Calculated properties

Fe7ZnC in I-4m2, transition: Curie; PBE force theorem, Monte Carlo; T_C (magnetic force theorem) 1144 K
Ir2MnHf in Fm-3m, transition: Curie; PBE force theorem, Monte Carlo; T_C (magnetic force theorem) 222 K
AlRh4Mn2Ge in P4/nmm, transition: Curie; PBE force theorem, Monte Carlo; T_C (magnetic force theorem) 536 K
RhMnGe in Ima2, transition: Curie; PBE force theorem, Monte Carlo; T_C (magnetic force theorem) 567 K [expt.: RhMnGe (C22 type, P-62m): Curie temperature 622 K (magnetometry)]
PtNiCo2 in P42/mmc, transition: Curie; PBE force theorem, Monte Carlo; T_C (magnetic force theorem) 1078 K
antiperovskite PdFe3N, transition: Curie; PBE force theorem, Monte Carlo; T_C (magnetic force theorem) 896 K
RuCrSr2O6 in Cmc21, transition: Curie; PBE force theorem, Monte Carlo; T_C (magnetic force theorem) 664 K
MnF3 (manganese(III) fluoride) in C2/c, transition: Curie; PBE force theorem, Monte Carlo; T_C (magnetic force theorem) 84 K
AlFe4Sc3Ge in I212121, transition: Curie; PBE force theorem, Monte Carlo; T_C (magnetic force theorem) 551 K
Co4MnY in P6/mmm, transition: Curie; PBE force theorem, Monte Carlo; T_C (magnetic force theorem) 985 K